Computed values

r²SCAN+rVV10 gives a random alloy of SnS0.25Se0.75 (Pnma) a heat of mixing of 3.1 meV atom⁻¹, a solid-solution interaction parameter W of 0.033 eV per shared site, a ρ of 5.81 g/cm3 and a relative volume deviation from Vegard's law of 0.3 %.

r²SCAN+rVV10 gives a (111)-oriented surface of inverse perovskite La3InN (La3In-terminated, with N beneath and, on the other side, N-terminated, with La3In beneath) a surface energy averaged over both terminations of 1.25 J/m2 and a mean surface stress (fxx + fyy)/2 (tension positive) of 0.6 N/m.

r²SCAN with HSE06 band edges predicts that a V_Cu center in Cu2CdSiSe3S (Cm) (under the most favorable growth conditions for the defect) has a defect formation enthalpy with the Fermi energy at midgap of 0.19 eV.

r²SCAN+rVV10 with HSE06 band edges gives an As_Se center in InGeSe (R-3m) (under the most favorable growth conditions for the defect) a defect formation energy of the 0 charge state for EF at the valence band edge of 0.99 eV and a defect formation energy of the -1 charge state for EF at the valence band edge of 1.01 eV.

r²SCAN predicts that a neutral S vacancy in Y3CuSnS7 (P63) (site 6c at 0.08 0.56 0.74, S-rich) has an unrelaxed defect formation energy of 2.69 eV and a change in net magnetic moment of 0.0 Bohr magnetons.

HSE06 predicts that a (110)-oriented surface of Rb2WCl6 (C2/m) (RbCl3-terminated, with W beneath, from the bulk band edges) has an E_vac − E_CBM of 4.35 eV.

r²SCAN+rVV10 with HSE06 band edges predicts that a N_Te center in ordered Cd0.5Zn0.5Te (P3m1) (1b position, fractional coordinates 1/3, 2/3, 0.85) has an ε(0/-) − Ev of 0.08 eV and an Ec − ε(0/-) of 1.61 eV.

r²SCAN with HSE06 band edges gives a Mg_La center in Ba4La3F17 (P1) (1a site at (0.34, 0.21, 0.91)) a number of singly occupied orbitals in the +1 charge state of 0.00, a number of singly occupied orbitals in the 0 charge state of 1 and a number of singly occupied orbitals in the -1 charge state of 0.00.

r²SCAN predicts that a (10-1)-oriented surface of La2SiO5 (C2/c) (terminated by a half-occupied layer of O, with O beneath) has an E − E_VBM of occupied surface states of 0.46 eV, a bulk CBM minus lowest unoccupied surface-state energy of 0.43 eV and a tensile surface stress τ averaged over in-plane directions of 0.2 N/m.

r²SCAN predicts that Re on W's site in 2H-WSe2 (P63/mmc) (remark: the donor level of Re_W is probably too deep) has an ε(+/0) − Ev of 0.91 eV and an ε(0/-) − Ev of 1.17 eV.

r²SCAN gives a (001)-oriented surface of Y2NiRu (P4/mmm) (terminated by a half-occupied layer of Ni, with Y beneath) a surface relaxation Δz of the outer Ni atoms (relative to the slab center, outward positive) of -0.43 Å.

r²SCAN gives a (110)-oriented surface of Nd2CdGe2 (P4/mbm) (terminated by a half-occupied layer of Cd, with Nd beneath) a tensile surface stress τ averaged over in-plane directions of 0.9 N/m.

r²SCAN+U gives La4V5Si4O22 (P-1) a shortest Si–O bond length of 1.59 Å, a shortest V–O bond length of 1.96 Å and a shortest La–O bond length of 2.44 Å.

HSE06 predicts that a W_i center in monoclinic ZrO2 (remark: further charges may be stable) has an ε(6+/5+) − Ev of 1.02 eV, an Ec − ε(6+/5+) of 4.23 eV, an ε(5+/4+) − Ev of 2.03 eV, an Ec − ε(5+/4+) of 3.23 eV, an ε(4+/3+) − Ev of 2.52 eV and an Ec − ε(4+/3+) of 2.74 eV.

r²SCAN predicts that a random alloy of Ga0.938V0.062N (P63mc) has a heat of mixing of 34.1 meV atom⁻¹, a solid-solution interaction parameter W of 1.163 eV per shared site, a ρ of 6.00 g/cm3 and a relative volume deviation from Vegard's law of 1.1 %.

HSE06 gives a H_i center in Be2Si2AsP3 (C2) an ε(+/-) − Ev of 1.16 eV and an Ec − ε(+/-) of 0.53 eV.

r²SCAN with HSE06 band edges predicts that a Si_i center in Ru3Al2Si3 (P-1) (remark: further charges may be stable) has an ε(2+/0) − Ev of 0.49 eV and an Ec − ε(2+/0) of 0.11 eV.

r²SCAN predicts that the (101) surface of CdBeO2 (I-42d) (ending in half a plane of O over Cd) has an E − E_VBM of occupied surface states of 0.24 eV and a tensile surface stress τ averaged over in-plane directions of 0.8 N/m.

r²SCAN gives a random alloy of V3Si0.5Sn0.5 (Pm-3n) a site-averaged size of the atomic-sphere spin moment on vanadium of 0.47 Bohr magnetons.

r²SCAN+rVV10 gives a (100)-oriented surface of HfSe2S (P21/m) (Se-terminated, with S beneath) a surface formation energy of 0.34 J/m2.

r²SCAN with HSE06 band edges gives a V_O center in diopside (CaMgSi2O6) (C2/c) (frac. coords [0.14, 0.25, 0.68], Wyckoff symbol 8f) (remark: further charges may be stable) an ε(2+/0) − Ev of 3.61 eV and an Ec − ε(2+/0) of 3.40 eV.

r²SCAN with HSE06 band edges gives a V_Be center in CdBe2Se3 (Fdd2) (8a site at (0, 0, 0.5)) (remark: further charges may be stable) an ε(-/2-) − Ev of 1.14 eV and an Ec − ε(-/2-) of 2.20 eV.

r²SCAN with HSE06 band edges predicts that a La_Ca center in Ruddlesden-Popper Ca3Ti2O7 (4a site (0, 0.25, 0), most favorable growth conditions for the defect) (remark: further charges may be stable) has a defect formation energy of the +1 charge state for EF at the valence band edge of -3.78 eV.

r²SCAN with HSE06 band edges predicts that Rh on Na's site in NaRhZrO4 (Imma) (remark: further charges may be stable) has an ε(2-/4-) − Ev of 2.56 eV and an Ec − ε(2-/4-) of 0.52 eV.